First-principles data

CsSe₂Tl₃ (space group No. 12) by r2SCAN+rVV10 → 5p-projected electron count per Cs site in the occupied bands 5.9, occupied Cs 5p band center relative to the valence band maximum -8.95 eV, 6s-projected electron count per Tl site in the occupied bands 1.7, occupied Tl 6s band center relative to the valence band maximum -5.05 eV, 6p-projected electron count per Tl site in the occupied bands 1.2, 4p-projected electron count per Se site in the occupied bands 4.7
CrIrNiW (space group No. 47) by r2SCAN → 5d-projected electron count per Ir site in the occupied bands 7.9, occupied Ir 5d band centre relative to E_F -3.89 eV